According to rev-vdW-DF2, adsorbed C2H5 on Me-amd-precovered (2.5 nm⁻²) Ir(111) (1.61 nm² cell, Me-amd: N,N'-dimethylacetamidinate) has a minimum adsorbate–surface C–Ir distance of 2.13 Å, a largest C-H bond length inside the adsorbate of 1.11 Å and an intramolecular C–C bond length of the adsorbed species of 1.52 Å.

At the r2SCAN level, tetragonal (P42/nmc) HfO2 co-doped with 3.12 at.% Mg and 6.25 at.% Nb (cation basis) (zero external stress, random alloy modelled by one Hf29Nb2MgO64 SQS) (remark: not checked against measurements; the tetragonal cell has distorted in this method) shows a calculated VBM–CBM gap (counting any defect levels) of 3.81 eV.

According to LAK on r²SCAN geometries, an In atom (bonded to 6 O; to 5 O without the defect; 2.63 Å from the defect) at interstitial H (charge +1; as a hydroxyl; nearest metals In at 2.6 Å, In at 2.6 Å, In at 2.6 Å, In at 2.7 Å and Zn at 2.8 Å) in amorphous In-Zn mixed oxide with a molar In-to-Zn ratio of 2:1 (remark: such values missed their lab check, which had only other elements; a learned potential made the glass; includes a lasting rearrangement of the glass) has a C_Q(¹¹⁵In) of 111 MHz.

At the r2SCAN level, the W–Sc complex (WHf–ScHf) in m-hafnium(IV) oxide (most favourable atomic arrangement for each defect charge) (remark: not checked against measurements) shows a (+/0) defect level above the top of the valence band of 2.45 eV, a pressure dependence of the (+1/0) level above EV, d(ET − EV)/dP of 11 meV/GPa and a shift per unit pressure of the (+1/0) trap depth measured from the conduction band edge, EC − ET of -6 meV/GPa.

At the r²SCAN+rVV10 level, a short-circuited Rh(111)/Hf0.5Zr0.5O2(111)/Rh(111) capacitor with the film in the ferroelectric Pca2_1 phase (6 cation planes thick, ordered alloy, fcc Rh strained to fit the film, abrupt single-domain model, polarization counted from cubic fluorite, with 1/2 O removed and 1/2 F added for each outermost cation at its top interface) (remark: not checked against measurements; such voltages were far off in lab checks, mostly with the wrong sign) shows a built-in potential Vbi (n-type Schottky barrier at the top electrode minus that at the bottom, at D = 0) of -0.21 V.

At the r²SCAN+rVV10 level, the band of the antisymmetric N-C stretch of CH3 bonded to N (mixed with the rock of CH3 bonded to N; one mode per cell) at the reacting site after the step SiMe3(NMe2) → SiMe3* + NMe2* on bare α-quartz SiO2(0001) surface, dangling bonds closed by siloxane bridges (cell area 1.4 nm²) (remark: not checked against measurements; the product may have lower forms) shows an IIR per cell (E ⊥ surface) of 0.0 km/mol.

According to HSE06 ΔSCF on r²SCAN+rVV10 geometries, a C atom (bonded to O and 2 C, and to O of the surface) of intact adsorbed acetylacetone (enol) on pristine hexagonal La2O3(0001) (adsorbate coverage of 0.83 per nm²) (remark: its lab check passed, but had no case like this; at best metastable, as a reacted form is lower; a little less sure, as it converged slowly) has an EB(C 1s) (adsorbate-free surface E_vac = 0, calibrated to one experimental line) of 292.44 eV.

At the HSE06 on r²SCAN geometries level, an O atom (bonded to 3 In and 1 Ga; to 2 In and 1 Ga without the defect; 3.21 Å from the defect) at an O vacancy (charge 0; the missing O was bonded to 2 In and 1 Ga; nearest metals Ga at 1.7 Å, In at 1.9 Å, In at 2.4 Å, In at 3.0 Å and Ga at 3.1 Å) in amorphous In-Ga oxide (In:Ga = 2:1) (remark: such values missed their lab check; a learned potential made the glass) shows a ¹⁷O quadrupole coupling constant (C_Q) of 3.35 MHz.

At the r2SCAN level, an Au atom occupying a Mg lattice site (AuMg) in normal spinel magnesium aluminium oxide (remark: the spin is unsure) shows a N_unpaired (q = +2) of 1, a N_unpaired (q = 0) of 1, a N_unpaired (q = -1) of 0.0, a m_loc(Au), q = +2, PAW-sphere projection of 0.26 μB and a m_loc(Au), q = 0, PAW-sphere projection of 0.50 μB.

At the r²SCAN+rVV10 level, the reaction W-O + H2S → W-SH + H-O of one molecule with one W-O bond in non-crystalline WO3 (single typical site: bond length 1.93 Å, W under attack with 6 O neighbors, departing O with 2 W neighbors and a bond angle of 109°) (remark: a learned potential made the glass; its cells are open ones, with large voids) shows a ZPE correction to the energy of the reactant complex (relative to the isolated molecule and pristine glass) of 0.04 eV.

At the optB88-vdW//rev-vdW-DF2 level, CH3C(CH2)CH3* → CH3C(CH2)CH2* + H* on Hf/N-terminated HfN(100) (remark: the same calculation in rev-vdW-DF2 missed its lab check) shows a reaction barrier measured from the adsorbed reactant of 0.88 eV and a transition-state energy referenced to the vapour-phase reactant of -0.22 eV.

According to ωB97M-V/SMD//B3LYP-D4, the second intermediate in the aqueous cleavage of the Si-N bond of Si(NHSiH3)(OH)2-NHSiH3 (a cluster model of silicon nitride) by acid hydrolysis with H3O⁺ (3 further explicit waters, etchant at 1 mol/L, associative path; at this point: adduct) has a WBI(Si–N_leaving) of 0.40 and an IAO-derived partial atomic charge on the N being displaced of -0.93 e.

At the harmonic transition-state theory on r²SCAN+rVV10//rev-vdW-DF2 level, the reaction CHCHCCHCHCHCCO* → CHCHCCHCHCHC* + CO* on Rh(100) (remark: the same calculation in rev-vdW-DF2 missed its lab check on barriers) shows a log₁₀ of the forward rate constant kf (s⁻¹) at 200 °C of 7.1, a log₁₀ of the forward rate constant kf (s⁻¹) at 300 °C of 8.2, a log₁₀ of the forward rate constant kf (s⁻¹) at 400 °C of 9.0 and a log10 kb (s⁻¹ per site, unit coverages) at 300 °C of 0.4.

At the HSE06 level, Ga on Hf's site next to W on Hf's site in HfZrO4 (Pc) (polar orthorhombic phase, Hf and Zr in alternate (001) planes, charge -1, spin 1, about C1 symmetry, nucleus: O with 1 W at 2.05 Å, 1 Hf at 2.11 Å and 1 Zr at 2.15 Å, 2.05 Å from the atom with the most spin) shows an isotropic part of the ¹⁷O hyperfine tensor of 2.53 MHz, an A_dip(¹⁷O) (A∥ = A_iso + 2A_dip) of 2.35 MHz, a ¹⁷O CQ of 2.69 MHz, an EFG asymmetry parameter η of 0.85, a N↑ − N↓ in the atom's Voronoi cell of 0.077 electrons and a l = 0 projected spin population in the atom's PAW sphere of -0.001 electrons.

At the LAK on r²SCAN geometries level, an O atom (bonded to 3 Ga; 2.76 Å from the defect) at interstitial H (charge -1; as H on metal; nearest metals Zn at 1.6 Å, Zn at 1.7 Å, Ga at 3.3 Å, Zn at 3.4 Å and Zn at 3.5 Å) in amorphous Ga-Zn mixed oxide with a molar Ga-to-Zn ratio of 1:5 (remark: such values missed their lab check; a learned potential made the glass; usually not the lowest form at this charge; includes a lasting rearrangement of the glass) shows a ¹⁷O quadrupole coupling constant (C_Q) of 4.70 MHz.

According to r2SCAN, the F–vacancy complex (F_i–Vac_Ga) in gallium mononitride (overall spin moment 0 μB when the defect charge is -2, 1 μB when it is -3) (remark: a lower electronic state was found; one charge is never the lowest (negative U); one vibration describes it poorly; from an extrapolated curve; such values missed their lab check) has a Huang-Rhys parameter for charge state -3, from the relaxed geometry of charge state -2 of 110.